Simulation summary

Formula, Case, Method, Remark, Formation energy from the neutral site as built (charge 0) [eV]
ordinary bond between two Si atoms near the SiO₂/Si(110) boundary in model 2, "1.8 Å into the Si from interface 2, at a site bonded to 1 O + 3 Si, Fermi level at the VBM of Si", r2SCAN, one site in one model; not checked against measurements, 0.00